DFT results

TPSS gives Ag₂SnSTeSe in Cc, monoclinic (remark: doubtful: it includes the strain energy of another functional's geometry) an energy of mixing from Ag2SnSSe2 and Ag2SnSTe2 in the Cmc21 structure of 1.479 meV/atom.